Task: estimate the r²SCAN result for a dilute Nb impurity in δ-FeAl3Si2 (#60) (remark: it replaces Al).
Answer: heat of solution at saturation 1.96 eV and change of volume 1.1 Å³ per solute atom

Q: What does r2SCAN+U give for the (001) MgV4O10 surface (#2) (outermost layer O, subsurface V)?
A: The moment within spheres of topmost atoms (V) is 0.02 μB.

Task: estimate the HSE06 result for a vacant Si site in zircon (ZrSiO4).
Answer: transition level above valence band (+2/+1) 1.35 eV, transition level below conduction band (+2/+1) 5.10 eV, transition level above valence band (+1/0) 1.70 eV, transition level below conduction band (+1/0) 4.75 eV, transition level above valence band (0/-1) 2.49 eV and transition level below conduction band (0/-1) 3.96 eV

Q: What does r²SCAN give for the (100) LaOS surface (#64) (outermost layer half a plane of S, subsurface La, from the bulk band edges)?
A: The electron affinity is 3.7 eV.

Task: estimate the r2SCAN+rVV10 result for the (010) HgSnSe surface (#67) (outermost layer half a plane of Hg, subsurface SnSe).
Answer: tensile surface stress averaged over directions -0.2 N/m

Task: estimate the r2SCAN with HSE06 band edges result for the H interstitial in RuAsP (#31) (growth conditions giving the lowest defect formation energy) (remark: further charges may be stable).
Answer: formation energy with Fermi level at valence band top (charge +1) 0.82 eV

Task: estimate the r2SCAN with HSE06 band edges result for a F dopant on an O site in CsY(SeO4)2 (#164) (Wyckoff position 2d (1/3, 2/3, 0.09), in equilibrium with the host's decomposition products) (remark: The perfect crystal gains by a distortion that a defect or a carrier set off in another calculation, so it is probably unstable at 0 K, and these numbers are for the undistorted form).
Answer: formation energy with Fermi level in mid gap 1.11 eV

Q: What does r2SCAN with HSE06 band edges give for a N dopant on a S site in BaLa2ZnS5 (#140) (Wyckoff 16l, (x, y, z) = (0.15, 0.65, 0.36), allowed chemical potentials minimizing the defect's ΔHf)?
A: The formation energy with Fermi level at valence band top (charge +3) is 0.93 eV, the formation energy with Fermi level at valence band top (charge +2) is 0.78 eV, the formation energy with Fermi level at valence band top (charge +1) is 1.35 eV and the formation energy with Fermi level at valence band top (charge -1) is 2.97 eV.

Task: estimate the r²SCAN result for the (20-1) surface of LaY3O6 (C2) (ending in LaO2 over Y2O, from the bulk band edges).
Answer: ionization energy 4.9 eV

Q: What does r2SCAN with HSE06 band edges give for a Cl dopant on a S site in beta-BaCu4S3 (8f (0, 0.35, 0.55), growth conditions giving the lowest defect formation energy) (remark: further charges may be stable; The perfect crystal gains by a distortion that a defect or a carrier set off in another calculation, so it is probably unstable at 0 K, and these numbers are for the undistorted form)?
A: The formation energy with Fermi level in mid gap is 1.20 eV.

Task: estimate the HSE06 result for the (10-10) BaAg2MnV2O8 surface (#147) (outermost layer AgO (out of AgVO2), subsurface VO (out of AgVO2) and O, from the bulk band edges).
Answer: electron affinity 2.9 eV

Task: estimate the r²SCAN result for the (001) Nb2Cr2C3 surface (#12) (outermost layer Cr, subsurface C).
Answer: tensile surface stress averaged over directions 1.1 N/m

Q: What does r2SCAN with HSE06 band edges give for a vacant Ge site in skutterudite Ge3Ir2S3 (crystallographic site 18f, atomic coordinates (0.02, 0.18, 0.34))?
A: The emission width at 300 K (electron capture at charge -1) is 0.20 eV.

Q: What does r²SCAN give for a neutral vacant O site in CaSc2O4 (#62) (O-rich chemical potential, lattice site 4c, frac. coords. [0.08, 0.25, 0.58])?
A: The defect formation energy is 7.1 eV.

Task: estimate the r2SCAN with HSE06 band edges result for a Si dopant on an As site in MgZn2(AsO4)2 (#14).
Answer: emission width at 300 K (electron capture at charge 0) 0.68 eV

Q: What does r²SCAN give for the (001) surface of LuCu2 (Imma) (ending in Lu over 2 Cu)?
A: The tensile surface stress averaged over directions is 1.3 N/m.

Q: What does r2SCAN+rVV10 with HSE06 band edges give for a Li dopant on a Pb site in clausthalite (PbSe) (growth conditions giving the lowest defect formation energy)?
A: The formation energy with Fermi level at valence band top (charge 0) is 0.17 eV and the formation energy with Fermi level at valence band top (charge -1) is 0.17 eV.

Q: What does r2SCAN with HSE06 band edges give for a vacant Nd site in Nd(IO3)3 (#14) (remark: further charges may be stable)?
A: The zero phonon line (electron capture at charge +1) is 2.75 eV, the relaxation energy (electron capture at charge +1) is 1.30 eV, the mean phonon energy (electron capture at charge +1) is 61 meV, the classical barrier to nonradiative capture (electron capture at charge +1) is 0.41 eV, the emission peak if radiative (electron capture at charge +1) is 1.46 eV and the emission width at 300 K (electron capture at charge +1) is 0.73 eV.

Q: What does r2SCAN with HSE06 band edges give for Al on Mg's site in K2MgH4 (I4/mmm)?
A: The transition level above valence band (+1/0) is 4.14 eV and the transition level below conduction band (+1/0) is 0.37 eV.

Task: estimate the PBE0 result for the complex formed by a La dopant on a Zr site and a Ga dopant on a Hf site in ordered Hf0.5Zr0.5O2 (#7) (ordered mixed crystal) (remark: the host may rearrange around Ga_Hf–La_Zr(0)).
Answer: binding energy (positive if they attract) (Ga_Hf(0) + La_Zr(0) → Ga_Hf–La_Zr(0)) 1.46 eV

Task: estimate the r2SCAN+rVV10 with HSE06 band edges result for a vacant Br site in C21H14BrClN2 (#2) (atomic chemical potentials pinned by the products of host decomposition).
Answer: formation energy with Fermi level in mid gap 1.17 eV

Q: What does r²SCAN give for the (0001) Ca2Pd3Ge surface (#166) (outermost layer half a plane of Ge, subsurface Ca)?
A: The outer atoms move out from slab middle (Ge) is -0.22 Å.

Q: What does r2SCAN with HSE06 band edges give for a S antisite on the Zn site in ZnS (#156) (1b site (1/3, 2/3, 0.13), under the growth conditions most favorable for the defect)?
A: The formation energy with Fermi level at valence band top (charge +2) is 1.27 eV, the formation energy with Fermi level at valence band top (charge +1) is 1.62 eV, the formation energy with Fermi level at valence band top (charge 0) is 2.38 eV, the formation energy with Fermi level at valence band top (charge -1) is 4.34 eV and the formation energy with Fermi level at valence band top (charge -2) is 6.35 eV.

Q: What does r²SCAN give for the (001) MoMn2P12 surface (#15) (outermost layer P, subsurface Mn)?
A: The tensile surface stress averaged over directions is 2.3 N/m.

Task: estimate the HSE06 result for the (10-10) Ba3FeN3 surface (#176) (outermost layer Ba, subsurface N, from the bulk band edges).
Answer: ionization energy 1.9 eV

Task: estimate the r2SCAN+rVV10 with HSE06 band edges result for a Sn antisite on the Zr site in ZrSnS3 (#62) (growth conditions giving the lowest defect formation energy).
Answer: formation energy with Fermi level at valence band top (charge +2) 1.20 eV, formation energy with Fermi level at valence band top (charge 0) 0.33 eV, formation energy with Fermi level at valence band top (charge -1) 1.56 eV and formation energy with Fermi level at valence band top (charge -2) 2.88 eV

Q: What does r2SCAN+rVV10 give for the (011) Cs3HgCl5 surface (#62) (outermost layer Cl, subsurface Cl and Hg, from the bulk band edges)?
A: The electron affinity is 3.8 eV.

Q: What does r2SCAN with HSE06 band edges give for a vacant Ba site in Ruddlesden-Popper Ba2SnO4?
A: The unpaired electrons (charge +2) is 0.00, the unpaired electrons (charge -1) is 1 and the unpaired electrons (charge -2) is 0.00.

Q: What does r²SCAN give for the (10-10) surface of MgZnO2 (P3m1) (ending in MgO over ZnO, from the bulk band edges)?
A: The ionization energy is 5.2 eV.

Task: estimate the HSE06 result for Te on Zn's site in Zn2TeS (Cm) (site 2a at 0.23 0 0.75).
Answer: transition level above valence band (+2/+1) 0.12 eV, transition level below conduction band (+2/+1) 1.98 eV, transition level above valence band (+1/0) 0.70 eV, transition level below conduction band (+1/0) 1.41 eV, transition level above valence band (0/-1) 1.38 eV and transition level below conduction band (0/-1) 0.72 eV

Q: What does r²SCAN give for the (001) BaDy2PdO5 surface (#127) (outermost layer half a plane of O, subsurface Dy2O, from the bulk band edges) (remark: 4f levels left out)?
A: The electron affinity is 3.7 eV.

Task: estimate the r2SCAN with HSE06 band edges result for a N dopant on an O site in Cu2ScGaO4 (#164) (Wyckoff position 2d (1/3, 2/3, 0.42)) (remark: further charges may be stable).
Answer: unpaired electrons (charge 0) 1 and unpaired electrons (charge -1) 0.00